First-principles data

According to PET-OMat-S (machine-learned potential), BaZn₂GaSi in I4mm, no. 107 has a heat of formation of -0.32 eV per atom.
According to PBEsol, ordered Mg₀.₅Zn₀.₅O in R3m, no. 160 (remark: doubtful) has a mh* (harmonic average over directions) of 0.702 mₑ.
According to PBEsol, PtRhCu₁₀ in C2/m, no. 12 has a calculated band gap Eg of 0.00 eV.
According to r2SCAN, YAgP in P6̄m2, no. 187 has a calculated band gap Eg of 0.00 eV.
According to TM, ordered In₀.₅Ga₀.₅P₀.₅Sb₀.₅ in P2₁/m, no. 11 has a DOS near EF (about ±0.2 eV) of 0.326 states/eV per atom.
At the mBEEF level, SrCa₄CdSe₆ in C2/m, no. 12 shows a mean atomic volume of 27.1 Å3/atom.
At the PBEsol level, Sr₂PtRh₃ in R3̄m, no. 166 shows a basal-plane ρλ of 12.80 10⁻¹⁶ Ω m², a ρλ along the c-axis of 12.88 10⁻¹⁶ Ω m², a Poisson's ratio (Hill) of 0.312, a polycrystalline longitudinal elastic wave velocity vl of 4.490 km s⁻¹, a speed of sound (shear waves, polycrystal) of 2.346 km s⁻¹ and an elastic-constant Debye temperature TD of 294.6 K.
At the TASK level, ScGa₂N₃ in Imm2, no. 44 (lattice parameters set to ScIn₂N₃ values) shows a calculated smallest direct gap of 2.539 eV.